DFT results

| Compound | Space group | System | Functional | Remark | Result |
|---|---|---|---|---|---|
| oxygen vacancy with added fluorine near the interface between GeO2 and (001) germanium | - | within non-crystalline GeO2, 0.4 Å from interface no. 1 | r2SCAN | one site in one model; the same calculation in HSE06 missed its lab check | transition level above valence band of Ge (+1/-1) 0.26 eV |
| Be1 Se1 | F-43m, No. 216 | mode I cleavage on (100), complementary Se- and Be-terminated surfaces, initial interplanar distance 1.29 Å at the cleavage plane | r2SCAN | on a k-mesh that may miss the band edges | computed band gap (at a rigid opening of 0.15 Å) 3.01 eV; computed band gap (at a rigid opening of 0.3 Å) 2.72 eV; computed band gap (at a rigid opening of 0.45 Å) 2.26 eV; computed band gap (at a rigid opening of 0.6 Å) 1.64 eV; computed band gap (at a rigid opening of 0.8 Å) 0.80 eV; computed band gap (at a rigid opening of 0.9 Å) 0.41 eV |
| orthorhombic Ta3N5 | - | iridium dopant on a tantalum site, 8f Wyckoff site, 6 N neighbours, mean distance 2.09 Å | r2SCAN | - | Bader charge of the Ir atom (defect charge +6) 1.51 e; Bader charge of the Ir atom (defect charge +5) 1.42 e; Bader charge of the Ir atom (defect charge +4) 1.31 e; Bader charge of the Ir atom (defect charge +3) 1.17 e; Bader charge of the Ir atom (defect charge -1) 1.38 e; Bader charge of the Ir atom (defect charge -2) 1.17 e |
| 2H-AlN | - | complex of an oxygen dopant on a nitrogen site and a boron dopant on an aluminum site, charge 0, spin 1/2, about Cs symmetry, nucleus: Al with 4 N at 1.88 to 1.94 Å, 3.25 Å from the atom with the most spin | HSE06 | the isotropic part lacks core polarization | isotropic ²⁷Al hyperfine coupling a 74.7 MHz; axial ²⁷Al hyperfine coupling b (A∥ = a + 2b) 3.30 MHz |